First-principles data

[r²SCAN] Mg₂RuB₆ (space group Pbam): compression modulus = 197 GPa
[r²SCAN] ordered Ba₀.₅Sr₂.₅Au₂ (space group C2/m): compression modulus = 28 GPa